DFT results

ωB97M-V//ωB97X-D3(BJ) gives gaseous Nb(OH)(OiPr)2 (name: hydroxodiisopropoxoniobium) (remark: not checked against measurements; a ground state's spin is unsure) an EA (adiabatic) of 0.14 eV.